First-principles data

Crystal & System & Theory & Remark & Bulk energy difference ΔE, parent phase minus monoclinic (P21/c) phase [meV per cation] \\
\hline
freestanding (111)-oriented Hf$_{0.5}$Zr$_{0.5}$O$_2$ thin film 6 cation layers thick, cut from the ferroelectric orthorhombic Pca2_1 phase & c-axis polarization, alternating hafnium and zirconium planes, uncovered surfaces & one-shot HSE06 on r2SCAN+rVV10 orbitals and geometries & not checked against measurements & 66.1 \\
substrate-free HfO$_2$ film 6 cation layers thick, cut parallel to the (001) plane of the tetragonal P42/nmc crystal & Miller indices referred to a 3.6 × 3.6 × 5.2 Å cell, 2 NH$_3$ adsorbed per 25 Å² surface cell on each side & one-shot HSE06 on r2SCAN+rVV10 orbitals and geometries & not checked against measurements & 155.5 \\
freestanding (100)-oriented ZrO$_2$ thin film 3 cation layers thick, cut from the ferroelectric orthorhombic Pca2_1 phase & bulk P ∥ c, clean slab & r2SCAN+rVV10 & not checked against measurements & 34.8 \\